formula & symmetry & functional & lattice constant a [Å] & lattice constant c [Å] & density [g/cm³] & mean distance to the nearest neighbour [Å] & shortest distance between two atoms [Å] \\
\hline
Fe6PtPdNi2 & P4mm & r2SCAN meta-GGA & 2.685 & 17.32 & 10.03 & 2.531 & 2.452 \\